Compound	Symmetry	Theory	Film's extinction coefficient k at 248 nm	Film's refractive index n at 248 nm
O3-NaO2Ti	R-3m	r²SCAN, with independent particles	0.25	2.58
orthorhombic As4Ni4Zr3	Immm	r²SCAN, with independent particles	2.16	2.55
orthorhombic MnPd6Zn5	Cmmm	r²SCAN, with independent particles	1.85	1.75
tetragonal BiScZr	I4/mmm	r²SCAN, with independent particles	2.55	2.24
cubic GaGd3O	Pm-3m	r²SCAN, with independent particles	1.91	1.68
delafossite cuprous ferrite	-	r²SCAN+U with the gap of HSE06, with independent particles	1.52	2.52
tetragonal Al2V	I4_1/amd	r²SCAN, with independent particles	2.48	2.89
tetragonal Cr2Ga	I4/mmm	r²SCAN, with independent particles	2.40	2.05